Simulation summary

Within BLYP, rhombohedral H2HfSe (R3m) is found to have an E_form of -0.70 eV/atom. Within SevenNet-l3i5 (machine-learned potential), CdGaBiTe2Se2 (C2) is found to have an E_form of -0.27 eV/atom. Within HSE06, SrLaAg2Sn2 (P-3m1) is found to have an E_form of -0.63 eV/atom. SnGe6Si (R3m) was studied in HSE06, where its E_form equals 0.05 eV/atom. Within MACE-MPA-0 (machine-learned potential), orthorhombic CaCuIrLa (Amm2) is found to have an E_form of -0.43 eV/atom. Within rVV10, triclinic C2CuN2S2 (P-1) (remark: not the ground state) is found to have an E_form of 0.15 eV/atom. ZrHf2Ru3 (P4/mmm) was studied in r2SCAN, where its E_form equals -0.82 eV/atom. Within r²SCAN+SOC, cubic Cu2LaY (Fm-3m) is found to have an E_form of -0.16 eV/atom.